At the HSE06 hybrid DFT level, neutral Ti on the Hf site (TiHf) in ordered Hf0.2Zr0.2Ti0.6N (I4mm) (simulation box of 50 atoms) shows a density of states within about 0.4 eV of the Fermi energy of 0.336 states/eV per atom. According to HSE06 hybrid DFT, a neutral Cr vacancy (Vac_Cr) (next to 2 Cr and 6 V) in Cr5V3 (Im-3m) (simulation box of 32 atoms) has a density of states within about 0.4 eV of the Fermi energy of 0.651 states/eV per atom.